1. V<sub>5</sub>O<sub>12</sub> (I-4, tetragonal): DFT-r2SCAN (remark: the magnetic order is undecided) net magnetization 0.06 μB/atom